Computed values

monoclinic Al5Cu2Ag2Rh (space group Cm), +1.5% [001]/[010] shear strain by DFT (PBEsol) → density of states within about 0.2 eV of the Fermi level 0.257 states/eV per atom
NbSiC2 (space group P63mc) by TPSS → density of states within about 0.2 eV of the Fermi level 0.449 states/eV per atom
tetragonal SnCdSe2 (space group P4mm), at the lattice parameters of CdSnS2 by r²SCAN+rVV10 → density of states within about 0.2 eV of the Fermi level 0.192 states/eV per atom, mean Fermi velocity 3.806 10⁵ m/s
monoclinic In4ISe2S (space group Cm), P = 2 GPa by LDA (VWN) → density of states within about 0.2 eV of the Fermi level 0.431 states/eV per atom
orthorhombic MoNb (space group Cmmm) by r2SCAN meta-GGA → density of states within about 0.2 eV of the Fermi level 0.611 states/eV per atom, mean Fermi velocity 7.758 10⁵ m/s
tetragonal CrTiPb2O6 (space group P4/mmm), at the lattice parameters of Ca2TiCrO6 by DFT (PBE) → density of states within about 0.2 eV of the Fermi level 0.287 states/eV per atom, spin polarisation near the Fermi level 99.75 %, largest spin moment on one atom 1.905 μB
L12 MgAg3 (space group Pm-3m), +1.5% biaxial strain in the (001) plane, other dimensions held by DFT-LDA → density of states within about 0.2 eV of the Fermi level 0.290 states/eV per atom, mean Fermi velocity 12.47 10⁵ m/s
tetragonal AgCoY2 (space group P4/mmm) by r2SCAN meta-GGA → density of states within about 0.2 eV of the Fermi level 0.585 states/eV per atom, mean Fermi velocity 5.164 10⁵ m/s, spin polarisation near the Fermi level 20.75 %, largest spin moment on one atom 1.365 μB
hexagonal close-packed Zn by revTPSS (remark: doubtful: it relaxed to a cell whose proportions differ from the given one's by over 8%) → density of states within about 0.2 eV of the Fermi level 0.214 states/eV per atom, mean Fermi velocity 11.97 10⁵ m/s
1T-TiSe2 (space group P-3m1), (0001) in-plane biaxial strain of -2.4% by r²SCAN+rVV10 → density of states within about 0.2 eV of the Fermi level 0.234 states/eV per atom, mean Fermi velocity 4.133 10⁵ m/s, energy relative to the unstrained cell 12.95 meV/atom, mean in-plane stress, positive in tension -3.684 GPa
monoclinic GaInNAs (space group Pm), -0.5% strain applied along the [010] axis by r²SCAN+rVV10 → density of states within about 0.2 eV of the Fermi level 0.091 states/eV per atom
trigonal AlGa2NAs2 (space group P3m1), (0001) in-plane biaxial strain of +1.5%, no out-of-plane cell relaxation by PBEsol+D3(BJ) → density of states within about 0.2 eV of the Fermi level 0.106 states/eV per atom
monoclinic MoWGe2Si2 (space group Cm), (010) in-plane biaxial strain of +2.4%, no out-of-plane cell relaxation by r2SCAN meta-GGA → density of states within about 0.2 eV of the Fermi level 0.134 states/eV per atom, energy relative to the unstrained cell 24.23 meV/atom, mean in-plane stress, positive in tension 10.81 GPa
Si5C4Ge (space group R3m) by SCAN (remark: doubtful) → density of states within about 0.2 eV of the Fermi level 0.097 states/eV per atom
TaWS2Se2 (space group P-6m2) by DFT (PBEsol) → density of states within about 0.2 eV of the Fermi level 0.458 states/eV per atom
PdNi3Si4 (space group Pm), +3.6% uniaxial strain along [001] by r2SCAN meta-GGA → density of states within about 0.2 eV of the Fermi level 0.306 states/eV per atom, energy relative to the unstrained cell 7.595 meV/atom, uniaxial stress, positive in tension 5.131 GPa